Simulation summary

| Compound | Case | Theory | Remark | Result |
|---|---|---|---|---|
| chlorine incorporated in place of oxygen in an amorphous oxide of In, Ga and Zn in the atomic ratio 5:1:3 | charge +1, as a chloride ion, with Cl bonded to In at 2.42 Å, Zn at 2.52 Å, In at 2.81 Å | r2SCAN meta-GGA | a learned potential made the glass | ω_max of the defect (harmonic, host fixed) 289 cm-1; Bader charge q_Bader of that Cl -0.62 e |
| fluorine substituting for oxygen in amorphous InGaZnO₄ generated with a cooling rate of 3 K/ps | charge -1, as a fluoride ion, with two electrons trapped near it, with F bonded to Ga at 1.99 Å, In at 2.12 Å, In at 2.32 Å | r2SCAN meta-GGA | a learned potential made the glass; in a larger cell the conduction band may take its electrons | ω_max of the defect (harmonic, host fixed) 429 cm-1; Bader charge q_Bader of that F -0.79 e |
| interstitial O in amorphous Ga-Zn-O with an Ga/Zn atomic ratio of 1/1 | charge -2, as an oxide ion, with O bonded to Ga at 1.91 Å, Ga at 2.02 Å, Zn at 2.03 Å, Ga at 2.20 Å | r2SCAN meta-GGA | a learned potential made the glass | ω_max of the defect (harmonic, host fixed) 542 cm-1; Bader charge q_Bader of that O -1.32 e |
| Cl-doped amorphous In-Zn-O (one Cl_O, In:Zn = 1:3) | charge +1, as a chloride ion, with Cl bonded to Zn at 2.30 Å, Zn at 2.33 Å, Zn at 2.41 Å, In at 2.61 Å | r2SCAN meta-GGA | a learned potential made the glass | ω_max of the defect (harmonic, host fixed) 282 cm-1; Bader charge q_Bader of that Cl -0.63 e |
| F-doped amorphous In-Zn-O (one F_O, In:Zn = 1:5) | charge state +1, F⁻ ion bound to Zn (2.13 Å), In (2.36 Å) and In (2.39 Å) | r2SCAN meta-GGA | a learned potential made the glass | ω_max of the defect (harmonic, host fixed) 267 cm-1; Bader charge q_Bader of that F -0.82 e |
| F_O defect in amorphous In₂O₃ | net charge +1, threefold-coordinated fluoride, F–In distances 2.13, 2.14, 2.28 Å | r2SCAN meta-GGA | a learned potential made the glass | ω_max of the defect (harmonic, host fixed) 463 cm-1; Bader charge q_Bader of that F -0.80 e |
| F on O's site in amorphous In-Ga-Zn oxide (In:Ga:Zn = 3:1:1) | charge +1, as a fluoride ion, with F bonded to In at 2.17 Å, In at 2.39 Å, In at 2.62 Å, In at 2.64 Å | r2SCAN meta-GGA | a learned potential made the glass; a lower form of another sort isn't counted | ω_max of the defect (harmonic, host fixed) 330 cm-1; Bader charge q_Bader of that F -0.82 e |
| F interstitial in amorphous In-Ga-Zn-O (In:Ga:Zn = 10:1:1) | charge state -1, fluoride ion, F–In bond lengths 2.14 and 2.17 Å | r2SCAN meta-GGA | a learned potential made the glass | ω_max of the defect (harmonic, host fixed) 367 cm-1; Bader charge q_Bader of that F -0.79 e |